formula & symmetry & method & net magnetization [μB per atom] \\
\hline
NiNpAsN & #129 & r2SCAN meta-GGA & 0.0 \\
AmKHP$_3$O$_{10}$ & #2 & r2SCAN meta-GGA & 0.4 \\
FrFeS2 & C2/c & r²SCAN+rVV10 & 0.0 \\
La$_7$As$_5$Te & #63 & r²SCAN+rVV10 & 0.1 \\
TiCoNaSe$_3$ & #11 & r2SCAN meta-GGA & 0.0 \\
V3O5F & Pm & r²SCAN+U & 0.4 \\
Mg$_2$SrBa$_6$ & #12 & r2SCAN meta-GGA & 0.0 \\
VPd5Pt2 & Pbam & r2SCAN meta-GGA & 0.1 \\